amorphous BN with sp² bonding, reaction B-N + NH3 → B-NH2 + H-N of one molecule with one B-N bond, at one 1.51 Å bond picked for a low transition state and for a low product, with the attacked B bonded to 3 N, and the leaving N to 3 B at angles of 105° and 135° to the bond, at the transition state by r2SCAN+rVV10 (remark: the glass is a bond-switching model; the highest of 2 saddles) -> Bader effective charge of the B being attacked 2.28 e, AIM charge on the departing nitrogen atom -2.11 e, Bader charge on the N atom of the molecule -1.55 e, Bader charge on the transferred H atom 0.49 e
BPSG dielectric containing three boron and two phosphorus atoms per 14 silicon atoms (represented by Si$_{28}$B$_{6}$P$_{4}$O$_{75}$), reaction B-O + NH3 → B-NH2 + H-O of one molecule with one B-O bond, at one 1.36 Å bond picked as typical, with the attacked B bonded to 3 O, and the leaving O to 1 B and 1 Si at an angle of 127° to the bond, before the molecule comes by r2SCAN+rVV10 (remark: the glass is a bond-switching model) -> Bader effective charge of the B being attacked 2.42 e, AIM charge on the departing oxygen atom -1.62 e
amorphous SiBCN with 8% H (modelled as Si28B24N54C8H10), reaction B-N + H2O → B-OH + H-N of one molecule with one B-N bond, at one 1.44 Å bond picked for a low product, with the attacked B bonded to 2 N and 1 C, and the leaving N to 1 H and 2 B at angles of 104° and 114° to the bond, with the molecule beside it, before it reacts by r2SCAN+rVV10 (remark: the glass is a bond-switching model) -> Bader effective charge of the B being attacked 2.15 e, AIM charge on the departing nitrogen atom -2.00 e, Bader charge on the O atom of the molecule -1.30 e, Bader charge on the transferred H atom 0.62 e
borosilicate glass with four B to 15 Si (modelled as Si30B8O72), reaction B-O + HF → B-F + H-O of one molecule with one B-O bond, at one 1.37 Å bond picked for a low transition state, with the attacked B bonded to 3 O, and the leaving O to 1 B and 1 Si at an angle of 124° to the bond, at the transition state by r2SCAN+rVV10 (remark: the glass is a bond-switching model) -> Bader effective charge of the B being attacked 2.45 e, AIM charge on the departing oxygen atom -1.55 e, Bader charge on the F atom of the molecule -0.77 e, Bader charge on the transferred H atom 0.69 e